Compound  Symmetry  Case  Theory  Mean screening shift of the Zr 3d5/2 core level [eV]
TlZrN2  P6_3/mmc, No. 194  element: Zr  r²SCAN  0.91